Task: estimate the DFT (PBEsol) result for TaVNb2O10 (Cm, No. 8) (remark: doubtful: the cell and its end members may not have kept one structure).
Answer: ΔH_mix relative to TaNbO5 (C2/m) and VNbO5 (C2/m) 17.62 meV atom⁻¹